As measured, Zn3(PO4)2 (phase not stated) has a formation enthalpy of -2892 kJ/mol (298 K). We ran r2SCAN+rVV10 on γ-Zn3(PO4)2 (P21/c) and found that its heat of formation is -2.16 eV atom⁻¹.
We ran r2SCAN+rVV10 on orthorhombic Ag2 Ge1 S2 Se1 (Imm2, No. 44) and found that its heat of formation is -0.25 eV atom⁻¹.
When CuZr7O16 (P1) is calculated with DFT (r2SCAN), the heat of formation is -3.23 eV atom⁻¹.
When orthorhombic Ba3 Bi5 (Fdd2, No. 43) is calculated with r2SCAN+rVV10, the heat of formation is -0.90 eV atom⁻¹.
When LaY3Sc4O12 (Pm) is calculated with hybrid DFT (HSE06), the heat of formation is -3.69 eV atom⁻¹.
When α-CdUO$_4$ is calculated with DFT (r2SCAN), the heat of formation is -2.64 eV atom⁻¹.
When orthorhombic N2 Sc1 Ti2 (Immm, No. 71) is calculated with r2SCAN+rVV10, the heat of formation is -1.75 eV atom⁻¹.
When La8P4Se3 (C2/m) is calculated with DFT (r2SCAN), the heat of formation is -1.91 eV atom⁻¹.
We ran DFT (r2SCAN) on MgAlCrO4 (Imma) and found that its heat of formation is -2.94 eV atom⁻¹.
When orthorhombic YbFeO$_3$ is calculated with DFT (r2SCAN), the heat of formation is -2.58 eV atom⁻¹.
When Ho2RhCu (P21/m) is calculated with r2SCAN+rVV10, the heat of formation is -0.62 eV atom⁻¹.
When cubic Pd7 Rh1 (Fm$\bar{3}$m, No. 225) is calculated with DFT (r2SCAN), the heat of formation is 0.04 eV atom⁻¹.
When monoclinic Ba1 Cu3 Si2 (C2/m, No. 12) is calculated with DFT (r2SCAN), the heat of formation is -0.23 eV atom⁻¹.
When trigonal O1 Zr6 (P$\bar{3}$1m, No. 162) is calculated with DFT (PBEsol), the heat of formation is -0.84 eV atom⁻¹.
Experiment gives FePO4 (phase not stated) a formation enthalpy of -1297 kJ/mol. When monoclinic FePO$_4$ (P2$_1$/c, No. 14) is calculated with r2SCAN+U, the heat of formation is -2.19 eV atom⁻¹.
When tetragonal Ba1 F4 Pd1 (I4/mcm, No. 140) is calculated with hybrid DFT (HSE06), the heat of formation is -2.77 eV atom⁻¹.
We ran DFT (r2SCAN) on monoclinic Ag2 O4 Te1 (C2/c, No. 15) and found that its heat of formation is -0.68 eV atom⁻¹.
We ran DFT (r2SCAN) on hexagonal B1 O3 P1 Sr3 (P6$_3$/mmc, No. 194) and found that its heat of formation is -2.57 eV atom⁻¹.
We ran DFT (r2SCAN) on monoclinic Ba2 S2 Se2 Si1 (P2$_1$/m, No. 11) and found that its heat of formation is -1.82 eV atom⁻¹.
When rhombohedral O14 Sc4 Sn1 Ti3 (R$\bar{3}$m, No. 166) is calculated with DFT (r2SCAN), the heat of formation is -3.27 eV atom⁻¹.
We ran r2SCANh on triclinic Ag4 Ga1 Ir3 O32 S8 (P$\bar{1}$, No. 2) and found that its heat of formation is -1.20 eV atom⁻¹.
When SmPt3Zn2 (P6/mmm) is calculated with DFT (r2SCAN), the heat of formation is -0.90 eV atom⁻¹.
When orthorhombic Ba4 In1 O8 Sb1 (Cmmm, No. 65) is calculated with DFT (PBEsol), the heat of formation is -2.39 eV atom⁻¹.
We ran DFT (r2SCAN) on orthorhombic As1 Rh1 Ti1 (Pnma, No. 62) and found that its heat of formation is -0.96 eV atom⁻¹.